Calculations on In6Si5 (R-3c) with DFT-HSE06 (remark: without LO-TO splitting) yield an ω_max(Γ) of 416 1/cm.
With DFT-r2SCAN, we obtain for In4CuAu (P4/mmm, tetragonal) (+1% biaxial strain in the (110) plane, other dimensions held) an average nearest-neighbor distance ⟨dNN⟩ of 2.777 Å, a shortest bond length from Au to its first coordination sphere of 2.856 Å and a longest Au–X distance (X = first-shell neighbor) of 2.856 Å.
Calculations on Al2In3P5 (I-4m2, tetragonal) with DFT-PBEsol yield a me* of 0.16 m_0.
With DFT-r2SCAN, we obtain for ScKC2O6 (R-3, rhombohedral) a density ρ of 2.650 g cm⁻³, an average nearest-neighbor distance ⟨dNN⟩ of 1.512 Å, a lattice constant a of 5.037 Å, a cell length c of 17.46 Å and a ⟨d⟩ from the Sc site to its 6 NNs of 2.093 Å.
With DFT-HSE06, we obtain for Zr3HfC (Pm-3m, cubic) (on the lattice of HfZr3O) a calculated energy band gap of 0.00 eV.
Calculations on GaLi2O2F (P-3m1, trigonal) with DFT-PBEsol yield a formation enthalpy of -2.38 eV per atom.
Calculations on Bi4As2Se3S (Cm) with DFT-r2SCAN yield an average nearest-neighbor distance for arsenic atoms of 2.433 Å.
Calculations on SrBa2O3 (Immm, orthorhombic) (+3% uniaxial strain along [010]) with DFT-HSE06 yield a calculated energy band gap of 3.75 eV.
Calculations on ZrHfSi (P4/nmm, tetragonal) with DFT-r2SCAN yield a formation enthalpy of -0.63 eV per atom.
With DFT-PBEsol, we obtain for Cs2Mg2Si2O7 (P-31m) a direction-averaged n(0) of 1.860 and a double refraction (ne − no) of -0.009.
Calculations on In3NO3 (R-3m) with DFT-PBEsol yield a lowest q = 0 optical phonon frequency ν_opt (minus sign if imaginary) of 69.52 1/cm, a mean phonon thermal conductivity κph at a temperature of 300 K of 18.08 W/mK, a κL perpendicular to c at 300 K of 17.34 W/mK, a lattice thermal conductivity in the c direction at 300 K of 19.56 W/mK and an average lattice thermal conductivity of the isotopically pure crystal at 300 K of 18.10 W/mK.
Calculations on Ga2Li2STe3 (C2, monoclinic) with DFT-PBEsol yield a formation enthalpy of -0.69 eV per atom.